1. near-surface diffusion of atomic O into the Ru(0001) slab, initial state: most stable subsurface site down to 2.15 Å, final state: most stable site 2.15–4.3 Å deep, moving atom: the most weakly adsorbed of 9 O per cell (15.7 nm⁻²), others remain adsorbed: RPBE + harmonic transition-state theory on rescaled rev-vdW-DF2 geometries and vibrations (remark: not checked against measurements) log₁₀ k (T = 200 °C, k in s⁻¹) -3.3, log₁₀ k (T = 300 °C, k in s⁻¹) -0.4, log₁₀ k (T = 400 °C, k in s⁻¹) 1.6